DFT results

compound & case & theory & remark & E$_{t}$ − E$_{v}$ (+4/+3), a-In$_{2}$O$_{3}$ [eV] \\
\hline
an O vacancy with added N near the interface of amorphous HfO2 on amorphous In2O3 & 5.4 Å into the amorphous HfO2 from interface 1 & r2SCAN & one site in one model; a metastable level in HSE06; the defect moves or rebonds away from this site; includes a wider rearrangement of the stack; an unsure charge correction; the same calculation in HSE06 missed its lab check & 0.76 \\